First-principles data

compound, symmetry, theory, remark, result
Mg2Pt8Sb, P4/mmm, r²SCAN, -, N(E_F) 0.72 per eV per atom
Li4AgBr5, P3m1, HSE, -, theoretical minimum vertical gap between the valence and conduction bands 3.46 eV; bandgap calculated with spin–orbit coupling (SOC) 3.39 eV
bismuth cadmium oxide Bi2CdO4, No. 141, r2SCAN shifted to the HSE06 gap, -, refractive index perpendicular to the c axis at 589 nm 2.22; refractive index at 589 nm for light polarized along c 2.24
Y6GaTe3Se2, C2/m, r2SCAN+rVV10, -, unscreened intraband plasma energy 3.72 eV; lowest bare plasma energy over all polarisations 2.98 eV; energy of the lowest plasmon mode 15.88 eV; solar absorptance at zero transmittance 60 %; light transmittance τ_v of a 10 nm layer 52 %; width of the photon-energy range with hyperbolic dispersion 0.14 eV
sodium lithium gold oxide Na2Li3AuO4, No. 12, r²SCAN, -, mean net atomic charge of Na from Bader analysis 0.85 e; mean net atomic charge of Li from Bader analysis 0.89 e; mean net atomic charge of Au from Bader analysis 0.91 e; mean net atomic charge of O from Bader analysis -1.32 e
niobium telluride Nb2Te9, No. 2, r2SCAN+rVV10, -, CBM effective mass 1.00 mₑ
potassium calcium uranium sulfide K3Ca2US6, No. 12, r2SCAN+rVV10, -, electron effective mass m_n* (density of states) 10 mₑ; effective conduction band density of states (300 K) 8e+20 cm^-3; ΔE to next CB (same spin) 0.00 eV; energy of the opposite-spin conduction band minimum above the CBM 0.39 eV; DOS effective mass m*_DOS (holes) 23 mₑ; effective valence band density of states (300 K) 2.8e+21 cm^-3
potassium thallium cerium bromide KTlCeBr6, No. 102, r2SCAN+rVV10, -, formation energy -1.61 eV per atom
PdAu2In6, Immm, r²SCAN, "metallic, and in good metals electrons carry most of the heat", K/μ 2.98; longitudinal acoustic velocity 3.43 km s⁻¹; transverse elastic wave velocity v_t 1.65 km s⁻¹; mean acoustic wave velocity 1.86 km s⁻¹; characteristic Debye temperature Θ 195 K; minimum lattice thermal conductivity 0.46 W/m-K
Y6PTe5, No. 12, r2SCAN+rVV10, -, imaginary part of the dielectric constant due to interband transitions at 0.5 eV 38; imaginary part of the dielectric constant due to interband transitions at 0.75 eV 30; imaginary part of the dielectric constant due to interband transitions at 1 eV 25; imaginary part of the dielectric constant due to interband transitions at 1.25 eV 19; imaginary part of the dielectric constant due to interband transitions at 1.5 eV 9.1; imaginary part of the dielectric constant due to interband transitions at 2 eV 4.5
C7H11NO4, No. 4, r2SCAN+rVV10, -, stiffness coefficient c46 3.4 GPa
NiIr2Se4, Fd-3m, r²SCAN, -, unscreened intraband plasma energy 2.45 eV; energy of the lowest plasmon mode 21.44 eV; solar absorptance at zero transmittance 54 %; light transmittance τ_v of a 10 nm layer 29 %; mean imaginary part of the interband dielectric function from 800 to 2500 nm 18
nickel platinum tin silicide Ni2Pt2SnSi, No. 99, r²SCAN, -, average QTAIM atomic volume of Ni 11.6 Å³; average QTAIM atomic volume of Pt 19.3 Å³; average QTAIM atomic volume of Sn 15.3 Å³; average QTAIM atomic volume of Si 9.2 Å³
Y4SiSe3, No. 65, r²SCAN, -, mean net atomic charge of Y from Bader analysis 1.73 e; mean net atomic charge of Si from Bader analysis -2.23 e; mean net atomic charge of Se from Bader analysis -1.56 e
La-Ir-Sn compound LaIr2Sn2, No. 11, r²SCAN, -, imaginary part of the dielectric constant due to interband transitions at 0.5 eV 64; imaginary part of the dielectric constant due to interband transitions at 0.75 eV 42; imaginary part of the dielectric constant due to interband transitions at 1 eV 38; imaginary part of the dielectric constant due to interband transitions at 1.25 eV 30; imaginary part of the dielectric constant due to interband transitions at 1.5 eV 24; imaginary part of the dielectric constant due to interband transitions at 2 eV 14
calcium silver silicide Ca2AgSi3, No. 70, r²SCAN, -, real permittivity ε′ at 633 nm 14; imaginary permittivity ε″ at 633 nm 11